DFT results

We ran PBE on GeSi2O6 (space group C222, no. 21) (4 GPa) and found that its effective mass of electrons is 0.55 m_0.
We ran LDA on TlCuSnN2 (space group P-4m2) and found that its electronic DOS in a window of about ±0.2 eV centered on the Fermi energy is 0.211 states/eV per atom.
When lithium zinc germanate (Li2ZnGeO4) (space group C2/m, no. 12) is calculated with PBE+D3(BJ), the formation energy is -1.82 eV atom⁻¹.
When Ca2AsBr (space group P-6m2, no. 187) is calculated with PET-OMat-S (machine-learned potential), the softest optical mode frequency at q = 0 (negative if unstable) is 73.25 cm^-1.
When Al4N3As (space group Pmm2) (on the lattice of Ga4N3As) is calculated with PBE, the nearest-neighbor distance averaged over all atoms is 2.043 Å and the average distance from the Al site to the atoms in its nearest-neighbour shell is 2.009 Å.
We ran PBE on ordered Cs0.5Na0.5Cl0.5I0.5 (space group R3m, no. 160) and found that its volume per atom is 39.3 Å³/atom.
When FeCo2Ni (space group P4/mmm) is calculated with PBEsol, the volume per atom is 10.7 Å³/atom.
When ordered Zr0.5Ti0.5N (space group P4/mmm, no. 123) (-1.6% biaxial strain parallel to (001)) is calculated with PET-OMAD-S (machine-learned potential), the softest optical mode frequency at q = 0 (negative if unstable) is 220.9 cm^-1.
We ran GLLB-SC on ZnHgCdTe3 (space group Imm2, no. 44) and found that its effective mass of electrons is 0.04 m_0.
We ran WC on Ag2PbO2 (space group C2/c) (-1% uniaxial strain along [100]) (remark: doubtful) and found that its hole effective mass (harmonic mean over directions) is 1.025 m_0.
When Mg3Cd4HgSe8 (space group Pm) (-1% biaxial strain in the (010) plane) is calculated with LDA, the hole effective mass (harmonic mean over directions) is 0.260 m_0, the E_strained − E_unstrained is 1.250 meV per atom and the mean in-plane stress σ∥ (positive = tensile) is -0.674 GPa.
We ran PET-OMat-S (machine-learned potential) on dhcp aluminum (+3% (0001) biaxial strain, out-of-plane dimension fixed) and found that its softest optical mode frequency at q = 0 (negative if unstable) is 89.60 cm^-1.
We ran LDA on BaSrZr2O6 (space group Amm2) and found that its length of lattice vector a is 8.241 Å, its b-axis length is 5.830 Å, its unit cell dimension c is 5.852 Å, its theoretical density is 5.946 g/cm³, its nearest-neighbor distance averaged over all atoms is 2.184 Å and its minimum distance from Zr to its nearest neighbors is 2.039 Å.
When ordered Si2.5Ge0.5N4 (space group Pm, no. 6) (+1.5% biaxial strain parallel to (001)) is calculated with r2SCAN, the length of lattice vector a is 7.774 Å, the b-axis length is 2.978 Å, the unit cell dimension c is 7.652 Å, the theoretical density is 3.536 g/cm³, the nearest-neighbor distance averaged over all atoms is 1.742 Å and the minimum distance from Ge to its nearest neighbors is 1.806 Å.
We ran PBE on LaTaN2F2 (space group Cmc21) (+2.25% shear strain between [001] and [010]) and found that its nearest-neighbor distance averaged over all atoms is 2.094 Å, its minimum distance from La to its nearest neighbors is 2.507 Å and its maximum first-shell bond length around lanthanum is 2.698 Å.
We ran PBE+D4 on In2CaAsP (space group P6_3mc, no. 186) (remark: doubtful: the gap is so narrow that the bands may be inverted) and found that its effective mass of electrons is 0.04 m_0.